Calculated properties

According to HSE06-D3(BJ)//r2SCAN+rVV10, the reaction Ga(C2H5)3(g) → Ga(C2H5)2* + C2H5* (dissociative adsorption; Ga(C2H5)2 goes to the P atom and C2H5 to the Ga atom) at the two atoms of one dimer (bare Ga and bare P) on clean mixed-dimer GaP(001)-(2×4) surface (A = 2.36 nm² per surface cell) (remark: r2SCAN+rVV10 missed its lab check on barriers) has a barrier height referenced to the adsorbed state of 0.45 eV, an apparent activation energy (TS relative to the separated reactants) of -0.83 eV, a ΔE‡_rev of 0.92 eV and an overall energy barrier (largest rise from any state to a later one) of 0.45 eV.
According to HSE06 on r2SCAN geometries, an O atom (bonded to 1 In and 3 Zn; 2.54 Å from the defect) at an O vacancy holding one H (charge -1; as H on metal; the missing O was bonded to 2 In and 2 Zn; nearest metals Zn at 1.9 Å, In at 1.9 Å, Zn at 2.4 Å, In at 2.6 Å and Zn at 3.0 Å) in amorphous ternary oxide containing indium and zinc in a mole ratio of 1 to 2 (remark: such values missed their lab check; a learned potential made the glass; it may ionize in a larger cell; metals trap two of the electrons, and in HSE06 such forms are almost never as stable as charge +1) has a ¹⁷O C_Q of 2.97 MHz.
At the ωB97M-V/SMD//B3LYP-D4 level, the NH₃-promoted aqueous hydrolysis of the Si-Si bond of Si(SiH₃)₂(OH)-SiH₃ (Si cluster model) (with 3 extra water molecules treated explicitly, 1 mol L⁻¹ etchant, direct pathway involving no adduct) (remark: this method missed its lab check; the change with temperature is unreliable) shows a Gibbs free energy barrier at 80 °C (largest rise from the reactants or any preceding minimum) of 77.0 kJ/mol and a common logarithm of the transition-state theory (TST) rate per bond per second in 1 molar etchant at 80 °C of 1.5.
At the r2SCAN+rVV10//rev-vdW-DF2 level, the reaction Ti(N(CH3)2)2Cl2* → Ti(N(CH3)2)Cl2* + N(CH3)2* on Al-terminated γ-TiAl(110) precovered with 3.7 CH3CH(CH2)CH3 per nm² (in-plane cell area 1.37 nm²) (remark: the same calculation in rev-vdW-DF2 missed its lab check on clean surfaces' barriers; the surface itself rearranges; the layer rearranges into a higher form than its reference, and a lower one may exist; may include a further rebuilding of the surface; the slab's lower magnetic state isn't used) shows an activation energy from the adsorbed reactant of 2.01 eV and a transition-state energy referenced to the vapor-phase reactant of 1.45 eV.
According to ωB97M-V/C-PCM//B3LYP-D4, Si–O bond cleavage in SiH₃-OH by H2O in the aqueous phase (associative mechanism, in pure water, 3 extra water molecules treated explicitly) (remark: this method missed its lab check; in ωB97M-V/SMD it lies below a neighboring minimum, so is no barrier from that side) has a ΔG‡(TS1) relative to separated reactants (Si–O formation + 2 H transfers, 25 °C) of 99.2 kJ/mol and a Gibbs free energy ΔG at 25 °C of the second transition state, involving cleavage of the Si–O bond and 2 hydrogen transfers, referenced to infinitely separated reactants of 98.6 kJ/mol.
At the DFT-HSE06 level, an Y-for-Hf substitution adjacent to a N-for-O substitution in monoclinic HfO₂ (energetically preferred configuration in each charge state) (remark: the supercell may bias an open shell's anisotropy; not checked against measurements) shows a P_min (q = +3, E_F at VBM), lowest principal value of the elastic dipole tensor P_ij (P > 0 for expansion) of 9.5 eV, a middle of the three eigenvalues of the elastic dipole P, charge state q = +3, Fermi level pinned at the VBM, P > 0 for expansion of 18.8 eV and a largest principal value of the elastic dipole tensor in charge state +3 with the Fermi level at the VBM (positive for lattice expansion) of 23.6 eV.
At the optB88-vdW on rev-vdW-DF2 geometries level, an ordered monolayer of the carboxylic acid C5H10O2 (R-COOH → RCOO* + ½ H2, R = butyl) on bare (100) surface of ZrN (remark: not checked against measurements; a small difference, which magnifies errors) shows a reaction energy ΔE_r per molecule inserted into the monolayer (from 3.18 to 3.82 molecules/nm², negative if downhill) of -3.0 eV and a reaction energy ΔE_r per molecule inserted into the monolayer (from 3.82 to 4.77 molecules/nm², negative if downhill) of -3.5 eV.
According to r2SCAN+rVV10 with HSE06 band edges, H on Sb's site in GaAlSb2 in P-4m2 (an ordered alloy) has an E_ZPL (electron capture, initial charge -1) of 0.56 eV and a relaxation energy for electron capture in charge state -1 of 0.35 eV.
According to r2SCAN+rVV10//rev-vdW-DF2, the reaction Ta(NH2)Cp2* → TaCp2* + NH2* on N-terminated ε-TaN(10-11) (remark: this method puts whole depositions too far uphill) has an energy of reaction with all species adsorbed separately of -1.35 eV.
According to PW6B95-D3(BJ) on a saddle from the learned potential OrbMol-v2, the formation of CH₃B(CH₃)SiF₂CH₃ from B(CH₃)₃ and SiF₂ via gas-phase insertion (remark: not checked against measurements; DFT didn't confirm this saddle) has a saddle-point electronic energy on the singlet PES relative to the reactant asymptote of -15.9 kJ/mol.
According to DFT-HSE06, interstitial H near the interface of Al2O3 on 4H-SiC(0001) (2.4 Å into the amorphous Al2O3 from interface 2, the C face, (000-1), of 4H-SiC against Al2O3, bonded to 1 O at charge +1, bonded to 2 Al at charge -1) (remark: one site in one model; one charge is only metastable; the H stays a proton, with its electrons on the stack's own atoms; its depth differs with its charge; this method missed its lab check; includes rebonding) has a Franck–Condon level for 0 → +1 above the valence band top of 4H-SiC of 0.98 eV, a reorganization energy in the final charge state, q = 0 → +1 of 2.92 eV and an offset ΔQ of the potential energy minima in the configuration coordinate diagram, +1/0 of 14.3 amu^½ Å.
According to DD-PBE0 on HSE06 geometries, Cd on Ga's site next to Mg on Ga's site in wurtzite GaN in P63mc (charge -1, spin 1/2, about Cs symmetry) has a sum of Cd atomic spin populations of 0.05 electrons, a sum of Ga atomic spin populations of -0.01 electrons, a sum of Mg atomic spin populations of 0.00 electrons and a sum of N atomic spin populations of 0.96 electrons.